{"formula": "ZrSiC2", "sg": "P3m1, No. 156", "case": "uniaxial [1-100] strain of +3%", "xc": "PBE", "lowest optical phonon at the zone centre (negative if imaginary) [cm⁻¹]": 40.64}